HSE06 run on hexagonal AlAsCaO [P63mc], (11-20) surface plane, film 9.7 angstroms in thickness finished: E_vac − E_CBM = 2.2 eV
HISS run on monoclinic Si4Sr5 [C2/m], (010) surface plane, film 9.6 angstroms in thickness finished: N(E) within ~0.2 eV of EF = 0.405 states/eV per atom
HSE06 run on trigonal GaIn2N3 [P31m], neutral indium antisite on the gallium site, 36-site supercell finished: calculated largest gap near EF = 1.194 eV, calculated E_LUMO − E_HOMO = 1.194 eV
r2SCAN+SOC run on tetragonal Pd4RhSc5 [P4/mmm], neutral scandium antisite on the palladium site (14-fold site), 40-site supercell finished: N(E) within ~0.4 eV of EF = 0.685 states/eV per atom
PBEsol+SOC run on trigonal InSiTe3 [P-31m], substitutional tungsten impurity at the indium site, 1 out of 6 finished: M_tot per cell = 2.969 μB, highest spin moment of any atom = 1.674 μB, magnitude of the largest atomic orbital magnetic moment = 0.080 μB
r2SCAN run on rhombohedral Mo3WZr2 [R-3m], substitutional niobium impurity at the tungsten site, 1 out of 4 finished: N(E) within ~0.4 eV of EF = 0.588 states/eV per atom
rVV10 run on rhombohedral Pt3Te8 [R-3], (0001) surface plane, film 3.6 angstroms in thickness (remark: doubtful) finished: N(E) within ~0.2 eV of EF = 0.429 states/eV per atom
r2SCAN+rVV10 run on rhombohedral Bi2Ge2Te5 [R3m], substitutional antimony impurity at the bismuth site (site 2 of 2), 1 out of 8 finished: ΔE_sub = 0.3 eV
TPSS run on monoclinic BaCaPbSrTe4 [P2/m] finished: mean atomic volume = 38 Å³ per atom
MS1 run on CaTi2O4-type Al2MgO4, substitutional antimony impurity at the magnesium site, 1 out of 10 finished: M_tot per cell = 0.999 μB, highest spin moment of any atom = 0.375 μB
HSE06 run on Zr8C2SO [C2/m] finished: mean atomic volume = 18 Å³ per atom
PBEsol run on HfCuSn [I4/mmm], Pb substituting for Sn, 1 in 10 finished: ΔE_sub = 1.0 eV
r2SCAN run on orthorhombic Ge4NiPt5 [Amm2], (010) surface plane, film 5.2 angstroms in thickness (remark: doubtful) finished: N(E) within ~0.2 eV of EF = 0.515 states/eV per atom
r2SCAN+D3(BJ) run on monoclinic GaIn7Se6Te2 [Pm], neutral vacancy on the selenium sublattice (site 1 of 6), relative to the pure elements, supercell of 32 atoms finished: ΔEf = 2.9 eV
MACE-MPA-0 (machine-learned potential) run on Ca4Sn2N [I41/amd], P substituting for N, 1 in 4 finished: ΔE_sub = 0.5 eV
r2SCAN run on orthorhombic AlMg14Zr [Amm2], substitutional gold impurity at the magnesium site (site 5 of 7), 1 out of 28 finished: N(E) within ~0.4 eV of EF = 0.422 states/eV per atom
HISS run on As2O3, isolated sheet finished: E_vac − E_CBM = 1.6 eV
PBEsol run on eta-AuSn4 [Ccce], (010) surface, 17.6 Å film (remark: doubtful) finished: N(E) within ~0.2 eV of EF = 0.502 states/eV per atom
r2SCAN run on rhombohedral AlFeIrMn [R3m], substitutional zinc impurity at the iron site, 1 out of 8 finished: N(E) within ~0.4 eV of EF = 0.607 states/eV per atom, DOS spin polarization near EF = -16.87 %, M_tot per cell = 12.48 μB, highest spin moment of any atom = 3.479 μB
PBEsol run on orthorhombic Al6CoCu2Ni3 [Amm2], neutral vacancy on the nickel sublattice (site 1 of 3), 24-site supercell finished: N(E) within ~0.4 eV of EF = 0.396 states/eV per atom
r2SCAN run on orthorhombic AlMo5PtRu [Pmm2], substitutional palladium impurity at the platinum site, 1 out of 4 finished: cell length a = 4.916 Å, lattice parameter b = 4.946 Å, c = 4.963 Å, average distance from the dopant site to its 12 nearest neighbors = 2.776 Å, change in average atomic volume = -0.103 %
PET-OMat-S (machine-learned potential) run on orthorhombic GaNTa3 [Cmcm] finished: K0 = 214 GPa
HSE06 run on Mo3Ti2S5Se5 [Cm] finished: N(E) within ~0.4 eV of EF = 0.260 states/eV per atom
LDA (VWN) run on Ti2TaMo2 [R-3m], (0001) surface, 9.2 Å film finished: N(E) within ~0.2 eV of EF = 1.310 states/eV per atom
AM05 run on tetragonal CCeCr2Si2 [P4/mmm] (remark: doubtful: the result may have an error that comes from the set-up or the analysis) finished: N(E) within ~0.4 eV of EF = 1.239 states/eV per atom
PBEsol run on tetragonal Ir5RuSi4Ta2 [I4/mmm] finished: mean atomic volume = 14 Å³ per atom
optPBE-vdW run on rhombohedral Ga3Mg2Ru [R-3m], substitutional aluminum impurity at the gallium site, 1 out of 12 finished: N(E) within ~0.4 eV of EF = 0.399 states/eV per atom
PET-OMat-S (machine-learned potential) run on tetragonal Cd4CsP3 [P4/mmm], neutral vacancy on the phosphorus sublattice (4-fold site), relative to the pure elements, supercell of 32 atoms finished: ΔEf = 1.1 eV
HSEsol run on tetragonal HfNi2Si2 [I4/mmm], substitutional potassium impurity at the hafnium site, 1 out of 5 finished: N(E) within ~0.4 eV of EF = 0.364 states/eV per atom
r2SCAN run on orthorhombic Al3GaN3P [Amm2], neutral vacancy on the phosphorus sublattice, 64-site supercell finished: M_tot per cell = 1 μB, highest spin moment of any atom = 0.042 μB
PBEsol run on orthorhombic BaCl4Pd [Pbcn], substitutional antimony impurity at the palladium site, 1 out of 4 finished: ΔE_sub = -0.1 eV
LDA (VWN) run on SeZn, substitutional iridium impurity at the zinc site, 1 out of 16 finished: calculated E_LUMO − E_HOMO = 0.179 eV